Computed values

clean CoSi2(111) surface with Si–Co–Si trilayer termination, surface Co atom (bonded to H and 7 Si; 0.5 Å below the adsorbate-free surface's top heavy atom) beside reacted SiHMe3 (split into C3H9Si (on Co) and H (on Co and Si)), coverage 0.91 per nm² | r²SCAN on r²SCAN+rVV10 geometries (remark: other products may be lower) | Q_Bader of Co (ground state) -0.91 e | Q_Bader of Co (final state, incl. core-hole charge) -0.65 e
adsorbate-free Co(0001), surface Co atom (bonded to 9 Co, and to Cl of the adsorbate; 0.1 Å above the adsorbate-free surface's top heavy atom; one of 7 alike) beside the adsorbed product of the step MoOCl4 → MoOCl3* + Cl*, coverage 1.19 per nm² | r²SCAN on r²SCAN+rVV10 geometries (remark: the product may have lower forms) | Q_Bader of Co (ground state) 0.14 e | Q_Bader of Co (final state, incl. core-hole charge) 0.01 e | local spin magnetic moment on Co in the ground state 1.86 μB | spin magnetic moment localised on the cobalt site with the core-level vacancy present 0.53 μB | range of initial-state Co 2p3/2 core-level shifts among like atoms (max − min) 0.08 eV